NbCo3Al2 [P4/mmm, no. 123] | GGA-PBEsol | lowest optical phonon at the zone centre (negative if imaginary) 136.4 cm⁻¹
K3O4F [I4/mmm, no. 139] | GGA-PBEsol | lowest optical phonon at the zone centre (negative if imaginary) 45.51 cm⁻¹